Computed values

dissociation of adsorbed CH3NHC into adsorbed CH3NC and H on Rh(111) by harmonic transition-state theory on r2SCAN+rVV10//rev-vdW-DF2 (remark: the same calculation in rev-vdW-DF2 missed its lab check on barriers; the slab's lower magnetic state isn't used) -> 200 °C forward rate constant, log10(k/s⁻¹) 0.6, 300 °C forward rate constant, log10(k/s⁻¹) 2.7, 400 °C forward rate constant, log10(k/s⁻¹) 4.2, log₁₀(k_−1/s⁻¹), reverse step, per site with θ = 1 for each reacting adsorbate, T = 300 °C 3.4
Ru(CH3CH)* → Ru* + CH3CH* on the Ru(10-15) surface by harmonic transition-state theory on optB88-vdW//rev-vdW-DF2 (remark: the same calculation in rev-vdW-DF2 missed its lab check on barriers) -> 200 °C forward rate constant, log10(k/s⁻¹) 5.9, 300 °C forward rate constant, log10(k/s⁻¹) 7.1, 400 °C forward rate constant, log10(k/s⁻¹) 8.0, log₁₀(k_−1/s⁻¹), reverse step, per site with θ = 1 for each reacting adsorbate, T = 300 °C 7.0
dissociation of adsorbed CHCH2CH2C into adsorbed CCH2CH2C and H on Ir(111) by harmonic transition-state theory on optB88-vdW//rev-vdW-DF2 (remark: the same calculation in rev-vdW-DF2 missed its lab check on barriers; the saddle has no imaginary mode on a rigid slab) -> 200 °C forward rate constant, log10(k/s⁻¹) 12.7, 300 °C forward rate constant, log10(k/s⁻¹) 12.7, 400 °C forward rate constant, log10(k/s⁻¹) 12.8, log₁₀(k_−1/s⁻¹), reverse step, per site with θ = 1 for each reacting adsorbate, T = 300 °C 6.5
decomposition of adsorbed PF to adsorbed atomic F and P on silicon-terminated IrSi(011) (b < a < c axis convention) by harmonic transition-state theory on optB88-vdW//rev-vdW-DF2 (remark: the same calculation in rev-vdW-DF2 missed its lab check on barriers) -> 200 °C forward rate constant, log10(k/s⁻¹) 11.2, 300 °C forward rate constant, log10(k/s⁻¹) 11.4, 400 °C forward rate constant, log10(k/s⁻¹) 11.6, log₁₀(k_−1/s⁻¹), reverse step, per site with θ = 1 for each reacting adsorbate, T = 300 °C 4.5
SiCl(CH3)2* dissociation into SiClCH3* and CH3* on Ni(111) by harmonic transition-state theory on RPBE//rev-vdW-DF2 -> 200 °C forward rate constant, log10(k/s⁻¹) 5.0, 300 °C forward rate constant, log10(k/s⁻¹) 6.3, 400 °C forward rate constant, log10(k/s⁻¹) 7.2, log₁₀(k_−1/s⁻¹), reverse step, per site with θ = 1 for each reacting adsorbate, T = 300 °C 7.2
the reaction NH3* + F* → NH2* + HF* on Mo(321) by harmonic transition-state theory on rev-vdW-DF2 (remark: this method missed its lab check on barriers) -> log10 of the forward rate coefficient in s⁻¹ per surface site at 200 °C, for unit coverages of the reactants 1.0, log10 of the forward rate coefficient in s⁻¹ per surface site at 300 °C, for unit coverages of the reactants 2.9, log10 of the forward rate coefficient in s⁻¹ per surface site at 400 °C, for unit coverages of the reactants 4.3, log₁₀(k_−1/s⁻¹), reverse step, per site with θ = 1 for each reacting adsorbate, T = 300 °C 9.6
the reaction CH3CHCH* → CH2CHCH* + H* on Al/Ni-terminated NiAl(110) by harmonic transition-state theory on rev-vdW-DF2 (remark: this method missed its lab check on barriers) -> 200 °C forward rate constant, log10(k/s⁻¹) 0.2, 300 °C forward rate constant, log10(k/s⁻¹) 2.3, 400 °C forward rate constant, log10(k/s⁻¹) 3.9, log₁₀(k_−1/s⁻¹), reverse step, per site with θ = 1 for each reacting adsorbate, T = 300 °C 4.2
reaction Al(acac)* → Al* + acac* on Al-terminated RuAl(100), acac: acetylacetonate by harmonic transition-state theory on rev-vdW-DF2 (remark: this method missed its lab check on barriers) -> 200 °C forward rate constant, log10(k/s⁻¹) 0.6, 300 °C forward rate constant, log10(k/s⁻¹) 3.0, 400 °C forward rate constant, log10(k/s⁻¹) 4.8, log₁₀(k_−1/s⁻¹), reverse step, per site with θ = 1 for each reacting adsorbate, T = 300 °C 11.4
CH3Cl_ads → CH3_ads + Cl_ads on silicon-terminated TiSi2(111) with the C54 structure by harmonic transition-state theory on rev-vdW-DF2 (remark: this method missed its lab check on barriers) -> 200 °C forward rate constant, log10(k/s⁻¹) 4.2, 300 °C forward rate constant, log10(k/s⁻¹) 5.7, 400 °C forward rate constant, log10(k/s⁻¹) 6.8, log₁₀(k_−1/s⁻¹), reverse step, per site with θ = 1 for each reacting adsorbate, T = 300 °C -5.1, log10 of the reactive sticking coefficient at 300 °C -7.1
*CH3N(CH2)CHCN(CH3)CH3 + *O → *CH3N(CH)CHCN(CH3)CH3 + *OH on Co(0001) by harmonic transition-state theory on optB88-vdW//rev-vdW-DF2 (remark: the same calculation in rev-vdW-DF2 missed its lab check on barriers) -> log10 of the forward rate coefficient in s⁻¹ per surface site at 200 °C, for unit coverages of the reactants 0.3, log10 of the forward rate coefficient in s⁻¹ per surface site at 300 °C, for unit coverages of the reactants 2.5, log10 of the forward rate coefficient in s⁻¹ per surface site at 400 °C, for unit coverages of the reactants 4.0, log₁₀(k_−1/s⁻¹), reverse step, per site with θ = 1 for each reacting adsorbate, T = 300 °C 4.4
the reaction PH2* → PH* + H* on Al/Ir-terminated IrAl(110) by harmonic transition-state theory on RPBE//rev-vdW-DF2 (remark: the saddle is mainly another motion than the bond's breaking) -> 200 °C forward rate constant, log10(k/s⁻¹) 6.0, 300 °C forward rate constant, log10(k/s⁻¹) 7.3, 400 °C forward rate constant, log10(k/s⁻¹) 8.2, log₁₀(k_−1/s⁻¹), reverse step, per site with θ = 1 for each reacting adsorbate, T = 300 °C 5.7
reaction Al(CH3)3* → Al(CH3)2* + CH3* on Al-terminated θ-CuAl2(001) precovered with 2.2 dmap per nm², 1.83 nm² cell, dmap: 1-dimethylamino-2-propoxide by harmonic transition-state theory on rev-vdW-DF2 (remark: this method missed its lab check on clean surfaces' barriers; the surface itself rearranges; the layer rearranges into a higher form than its reference, and a lower one may exist; getting through the layer probably has a higher barrier; may be too fast, as any rise to the separated fragments isn't counted) -> 200 °C forward rate constant, log10(k/s⁻¹) 1.9, 300 °C forward rate constant, log10(k/s⁻¹) 3.7, 400 °C forward rate constant, log10(k/s⁻¹) 5.0, common logarithm of the reaction probability per surface collision from the gas phase at 300 °C, layer blocking not included -5.2